{"compound": "Ag3SnSb", "space_group": "P21/m", "method": "DFT (r2SCAN)", "DOS(EF) [per eV per atom]": 0.36}